With r2SCAN meta-GGA, we obtain for NbMoRu6 [P4/mmm] a formation energy from the elements of -0.08 eV/atom. With LAK, we obtain for Hf2CSi [#59] (remark: doubtful: it includes the strain energy of another functional's geometry) a formation energy from the elements of -0.64 eV/atom. With PBE+D3(BJ), we obtain for AsSbSeTe2 [#8] a formation energy from the elements of -0.11 eV/atom. Calculations on IrNiGeSi [#31] with revTPSS (remark: doubtful: it includes the strain energy of another functional's geometry) yield a formation energy from the elements of -0.52 eV/atom. With PET-OMAD-S (machine-learned potential), we obtain for SnGe3C4 [C2/m] a formation energy from the elements of 0.56 eV/atom. Calculations on AgHV2O6 [R3] with r2SCAN meta-GGA (remark: doubtful: it includes the strain energy of another functional's geometry) yield a formation energy from the elements of -1.77 eV/atom. With PBE+D3(BJ), we obtain for barium silicide [#191] a formation energy from the elements of -0.40 eV/atom. As measured, BaSi2 (Pnma) has a formation enthalpy of -36.6 kcal/mol (298 K). With DFT (PBE), we obtain for Ta2Mo2GeSi7 [#99] a formation energy from the elements of -0.40 eV/atom. Calculations on Y3ScO6 [#146] with DFT (PBE) (remark: doubtful: it includes the strain energy of another functional's geometry) yield a formation energy from the elements of -3.48 eV/atom. With MACE-MPA-0 (machine-learned potential), we obtain for ScGa2AlSe6 [#146] a formation energy from the elements of -0.79 eV/atom. With DFT (PBEsol), we obtain for silver antimony diselenide [#166] a formation energy from the elements of -0.18 eV/atom. Measurements on AgSbSe2 (Fm-3m) find a formation enthalpy of -91 kJ/mol (298 K, EMF). Calculations on Ni2AuInBi [#156] with LAK (remark: doubtful: it includes the strain energy of another functional's geometry) yield a formation energy from the elements of 0.11 eV/atom. Calculations on BaCaCd4Sb4 [#10] with r2SCAN meta-GGA (remark: doubtful: it includes the strain energy of another functional's geometry) yield a formation energy from the elements of -0.63 eV/atom. Calculations on HfZr2S3Se3 [#156] with rev-vdW-DF2 yield a formation energy from the elements of -1.54 eV/atom. Calculations on HoFe2Sn2 [#139] with PET-OMat-S (machine-learned potential) yield a formation energy from the elements of -0.10 eV/atom. Calculations on sodium bismuth disulfide [#141] with DFT (PBE) yield a formation energy from the elements of -0.74 eV/atom. With MS2, we obtain for TiNbCN [#123] a formation energy from the elements of -1.07 eV/atom. Calculations on SrInMnO4 [I4mm] with DFT (PBEsol) (remark: not the ground state) yield a formation energy from the elements of -1.92 eV/atom. Calculations on Zr2NbN3 [#187] with DFT (PBEsol) (remark: doubtful: it includes the strain energy of another functional's geometry) yield a formation energy from the elements of -1.69 eV/atom. With BLYP, we obtain for CaCdBiF [#129] (remark: doubtful: it includes the strain energy of another functional's geometry) a formation energy from the elements of -1.61 eV/atom. Calculations on ZrTi2SiO8 [P-1] with DFT (PBE) yield a formation energy from the elements of -2.95 eV/atom. Calculations on Na5PH2 [P4/mmm] with PBE+D3(BJ) yield a formation energy from the elements of -0.19 eV/atom. Calculations on IrNi3Si8 [#65] with r2SCAN meta-GGA (remark: doubtful: it includes the strain energy of another functional's geometry) yield a formation energy from the elements of -0.40 eV/atom. With optB88-vdW, we obtain for YScIn2N4 [#25] a formation energy from the elements of -1.13 eV/atom. Calculations on MoReTe4 [#187] with MACE-MPA-0 (machine-learned potential) (remark: doubtful: it includes the strain energy of another functional's geometry) yield a formation energy from the elements of -0.02 eV/atom. With PBE+D3(BJ), we obtain for silver difluoride [#14] a formation energy from the elements of -1.09 eV/atom. When AgF2 (Pbca) is measured, the formation enthalpy is -354 kJ/mol, or -1.22 eV/atom (298.15 K). With DFT (PBE), we obtain for Pb2HfZrO6 [P4/mmm] (remark: doubtful: it includes the strain energy of another functional's geometry) a formation energy from the elements of -2.43 eV/atom. Calculations on HfNb4VN6 [#156] with DFT (PBE) (remark: doubtful: it includes the strain energy of another functional's geometry) yield a formation energy from the elements of -1.08 eV/atom. With DFT-LDA, we obtain for CoPtSi4 [#123] a formation energy from the elements of -0.57 eV/atom. Calculations on TaNbWC3 [#156] with PET-OMAD-S (machine-learned potential) yield a formation energy from the elements of -0.38 eV/atom. With PET-MAD-S 1.6+D3(BJ) (machine-learned potential), we obtain for ZrGeSi4N8 [#216] a formation energy from the elements of -1.01 eV/atom. With r2SCAN meta-GGA, we obtain for SnSi6C7 [#160] (remark: doubtful: it includes the strain energy of another functional's geometry) a formation energy from the elements of -0.11 eV/atom.